DFT results

According to TASK, H_i at the SiO₂/Al₀.₂₅Ga₀.₇₅N interface for both polarities of Al₀.₂₅Ga₀.₇₅N (amorphous SiO₂ side of interface 2, 2.4 Å in, Al₀.₂₅Ga₀.₇₅N N face (000-1), bonds to 1 O when q = +1, to 1 Ga when q = -1) (remark: one site in one model; its depth differs with its charge; the same calculation in HSE06 missed its lab check) has an energy of the +1/-1 transition level relative to the valence-band edge of Al₀.₂₅Ga₀.₇₅N of 2.60 eV. At the TASK level, an O vacancy near the interface of Al2O3 on Al0.25Ga0.75N(0001) (3.1 Å into the amorphous Al2O3 from interface 1, the Ga face, (0001), of Al0.25Ga0.75N against Al2O3, at a site bonded to 3 Al) (remark: one site in one model; a metastable level in HSE06; not converged with the cell's size; a lower structure may be missing; the same calculation in HSE06 missed its lab check) shows an energy of the +2/+1 transition level relative to the valence-band edge of Al₀.₂₅Ga₀.₇₅N of 3.34 eV. According to r2SCAN meta-GGA, Ga_Si near the interface of the Si₃N₄-capped polar faces of Al₀.₂₅Ga₀.₇₅N (1.9 Å inside a-Si₃N₄, from interface 1, the metal face (0001) of Al₀.₂₅Ga₀.₇₅N against Si₃N₄, at a 4-fold N-coordinated site) (remark: one site in one model; a metastable level in HSE06; includes a wider rearrangement of the stack; involves a charge at which the stack's own anions bond to each other; the defect moves or rebonds away from this site; the same calculation in HSE06 missed its lab check) has an energy of the +1/0 transition level relative to the valence-band edge of Al₀.₂₅Ga₀.₇₅N of 1.24 eV.